CdMg₃P₃Rb (space group Pmm2, #25) was studied in DFT (PBEsol), where its shear modulus (Hill average) equals 16.21 GPa, its Young's modulus (Hill average) equals 41.49 GPa, its Poisson's ratio (Hill average) equals 0.280, its longitudinal speed of sound in a polycrystal equals 4.102 km/s and its transverse speed of sound in a polycrystal equals 2.268 km/s.
CTaTi₂ (space group P6₃/mmc, #194) was studied in PET-OMat-S (machine-learned potential) (remark: doubtful: the cell is unstable against strain in DFT), where its shear modulus (Hill average) equals 29.59 GPa, its Young's modulus (Hill average) equals 83.52 GPa, its elastic constant C11 equals 224.9 GPa, its elastic constant C12 equals 187.1 GPa, its elastic constant C13 equals 86.69 GPa and its elastic constant C33 equals 250.2 GPa.
Bi₂MgSn (space group I4̄2d, #122) was studied in PET-OMAD-S (machine-learned potential), where its shear modulus (Hill average) equals 12.50 GPa, its Young's modulus (Hill average) equals 33.38 GPa, its elastic constant C11 equals 44.12 GPa, its elastic constant C12 equals 29.18 GPa, its elastic constant C13 equals 28.06 GPa and its elastic constant C33 equals 45.83 GPa.
Within PET-MAD-S 1.6 (machine-learned potential), In4Ga2P3As3 (space group P-4m2) is found to have a shear modulus (Hill average) of 32.93 GPa, a Young's modulus (Hill average) of 84.11 GPa, an elastic constant C11 of 112.4 GPa, an elastic constant C12 of 26.61 GPa, an elastic constant C13 of 48.15 GPa and an elastic constant C33 of 95.46 GPa.
Al₅Fe₄Pd (space group P4/mmm, #123) was studied in MACE-MPA-0 (machine-learned potential), where its shear modulus (Hill average) equals 85.26 GPa, its Young's modulus (Hill average) equals 214.1 GPa, its elastic constant C11 equals 203.0 GPa, its elastic constant C12 equals 117.9 GPa, its elastic constant C13 equals 111.3 GPa and its elastic constant C33 equals 227.9 GPa.
Ge₅NiRu₄ (space group C2/m, #12) was studied in SevenNet-l3i5 (machine-learned potential), where its shear modulus (Hill average) equals 17.51 GPa, its Young's modulus (Hill average) equals 51.12 GPa, its Poisson's ratio (Hill average) equals 0.460, its longitudinal speed of sound in a polycrystal equals 4.881 km/s, its transverse speed of sound in a polycrystal equals 1.326 km/s and its elastic Debye temperature equals 187.9 K.
Al₂B₂NP₃ (space group P3m1, #156) was studied in r2SCAN meta-GGA, where its shear modulus (Hill average) equals 93.15 GPa, its Young's modulus (Hill average) equals 227.5 GPa, its elastic constant C11 equals 267.3 GPa, its elastic constant C12 equals 58.64 GPa, its elastic constant C13 equals 51.54 GPa and its elastic constant C33 equals 378.4 GPa.
Within MACE-MPA-0 (machine-learned potential), Ag₂O₄Sc (space group I4₁/a, #88) is found to have a shear modulus (Hill average) of 49.65 GPa, a Young's modulus (Hill average) of 133.5 GPa, an elastic constant C11 of 233.3 GPa, an elastic constant C12 of 114.5 GPa, an elastic constant C13 of 88.91 GPa and an elastic constant C33 of 234.5 GPa.
Ti2Pt3 (space group Cmcm) was studied in PET-MAD-S 1.6 (machine-learned potential), where its shear modulus (Hill average) equals 51.54 GPa, its Young's modulus (Hill average) equals 140.5 GPa, its Poisson's ratio (Hill average) equals 0.363, its longitudinal speed of sound in a polycrystal equals 4.077 km/s, its transverse speed of sound in a polycrystal equals 1.892 km/s and its elastic Debye temperature equals 253.3 K.
Within DFT (PBEsol), AlAs₂In₃Sb₂ (space group P3m1, #156) is found to have a shear modulus (Hill average) of 23.45 GPa, a Young's modulus (Hill average) of 61.00 GPa, an elastic constant C11 of 83.73 GPa, an elastic constant C12 of 38.49 GPa, an elastic constant C13 of 27.92 GPa and an elastic constant C33 of 102.3 GPa.
Fe₅SiSn₂ (space group Cmmm, #65) was studied in PET-OMat-S (machine-learned potential) (remark: not the ground state), where its shear modulus (Hill average) equals 43.18 GPa, its Young's modulus (Hill average) equals 91.20 GPa, its highest zone-centre vibration of the computed cell equals 293.9 cm⁻¹, its Poisson's ratio (Hill average) equals 0.056, its longitudinal speed of sound in a polycrystal equals 3.305 km/s and its transverse speed of sound in a polycrystal equals 2.266 km/s.
Hf₃Sb₄ (space group I4/mmm, #139) was studied in PET-OMAD-S (machine-learned potential), where its shear modulus (Hill average) equals 56.03 GPa, its Young's modulus (Hill average) equals 138.3 GPa, its elastic constant C11 equals 141.0 GPa, its elastic constant C12 equals 93.34 GPa, its elastic constant C13 equals 45.45 GPa and its elastic constant C33 equals 138.2 GPa.
Al₂Hf₂Ni₃Rh (space group P3m1, #156) was studied in MACE-MPA-0 (machine-learned potential), where its shear modulus (Hill average) equals 62.79 GPa, its Young's modulus (Hill average) equals 166.8 GPa, its elastic constant C11 equals 244.3 GPa, its elastic constant C12 equals 114.1 GPa, its elastic constant C13 equals 114.1 GPa and its elastic constant C33 equals 284.7 GPa.
Nb (space group Fd-3m) was studied in PET-MAD-S 1.6 (machine-learned potential), where its shear modulus (Hill average) equals 44.32 GPa, its Young's modulus (Hill average) equals 121.1 GPa, its energy relative to the bcc structure equals 178.4 meV/atom, its Poisson's ratio (Hill average) equals 0.367, its longitudinal speed of sound in a polycrystal equals 5.042 km/s and its transverse speed of sound in a polycrystal equals 2.314 km/s. In the lab, Nb (Im-3m) shows a shear modulus of 38.2 GPa (0 K), a Poisson's ratio of 0.38, a longitudinal speed of sound of 5068 m/s (293 K) and a transverse speed of sound of 2.1 km/s (polycrystal, 293 K). In the lab, Nb (bcc, Im-3m) shows a Young's modulus of 104.9 GPa (polycrystal, 298 K).
Within DFT (PBEsol), GeRu₄Si₃ (space group R3, #146) is found to have a shear modulus (Hill average) of 104.8 GPa, a Young's modulus (Hill average) of 271.7 GPa, an elastic constant C11 of 380.5 GPa, an elastic constant C12 of 154.2 GPa and an elastic constant C13 of 131.2 GPa.
FK₃Te (space group Pm3̄m, #221) was studied in PET-OMat-S (machine-learned potential), where its shear modulus (Hill average) equals 13.16 GPa, its Young's modulus (Hill average) equals 32.24 GPa, its elastic constant C11 equals 39.89 GPa, its elastic constant C12 equals 9.40 GPa, its elastic constant C44 equals 11.92 GPa and its Poisson's ratio (Hill average) equals 0.225.
LaN₄Sr₅ (space group C2/m, #12) was studied in PET-MAD-S 1.6 (machine-learned potential), where its shear modulus (Hill average) equals 27.39 GPa, its Young's modulus (Hill average) equals 68.58 GPa, its Poisson's ratio (Hill average) equals 0.252, its longitudinal speed of sound in a polycrystal equals 4.323 km/s, its transverse speed of sound in a polycrystal equals 2.490 km/s and its elastic Debye temperature equals 286.2 K.
Within EAM (force field), Al₃CoCu₃ (space group R3m, #160) (remark: doubtful: it relaxed to a cell whose proportions differ from the given one's by over 8%) is found to have a shear modulus (Hill average) of 27.98 GPa, a Young's modulus (Hill average) of 76.09 GPa, an elastic constant C11 of 136.4 GPa, an elastic constant C12 of 68.44 GPa, an elastic constant C13 of 61.03 GPa and an elastic constant C33 of 159.8 GPa.
Within DFT (PBEsol), InMoO₄ (space group Cmmm, #65) is found to have a shear modulus (Hill average) of 79.63 GPa, a Young's modulus (Hill average) of 210.6 GPa, a largest spin moment on one atom of 0.869 μB, a Poisson's ratio (Hill average) of 0.323, a longitudinal speed of sound in a polycrystal of 6.935 km/s and a transverse speed of sound in a polycrystal of 3.549 km/s.
Within rVV10, F₁₂NiTa₂ (space group P1̄, #2) is found to have a shear modulus (Hill average) of 16.35 GPa, a Young's modulus (Hill average) of 39.50 GPa, a largest spin moment on one atom of 1.719 μB and a Poisson's ratio (Hill average) of 0.208.
MoTa₂Ti (space group Immm, #71) was studied in EAM (force field), where its shear modulus (Hill average) equals 70.72 GPa, its Young's modulus (Hill average) equals 187.3 GPa, its Poisson's ratio (Hill average) equals 0.324, its longitudinal speed of sound in a polycrystal equals 4.715 km/s, its transverse speed of sound in a polycrystal equals 2.405 km/s and its elastic Debye temperature equals 311.0 K.
Within PET-OMat-S (machine-learned potential), CoPd₉V₂ (space group P4/mmm, #123) is found to have a shear modulus (Hill average) of 75.80 GPa, a Young's modulus (Hill average) of 197.2 GPa, an elastic constant C11 of 232.1 GPa, an elastic constant C12 of 128.7 GPa, an elastic constant C13 of 134.2 GPa and an elastic constant C33 of 223.4 GPa.
TaRhAuZn (space group I-4m2) was studied in PET-OMat-S (machine-learned potential), where its shear modulus (Hill average) equals 40.57 GPa, its Young's modulus (Hill average) equals 112.8 GPa, its elastic constant C11 equals 186.7 GPa, its elastic constant C12 equals 163.0 GPa, its elastic constant C13 equals 148.5 GPa and its elastic constant C33 equals 277.9 GPa.
Within SevenNet-0 (machine-learned potential), Mn3NbFe2 (space group P4/mmm) (remark: doubtful: it relaxed to a cell whose proportions differ from the given one's by over 8%) is found to have a shear modulus (Hill average) of 66.03 GPa, a Young's modulus (Hill average) of 179.2 GPa, an elastic constant C11 of 269.7 GPa, an elastic constant C12 of 181.2 GPa, an elastic constant C13 of 182.7 GPa and an elastic constant C33 of 247.1 GPa.